Br2 Mg2 S1 [P-3m1, No. 164]; r2SCAN+rVV10; formation energy: -1.70 eV/atom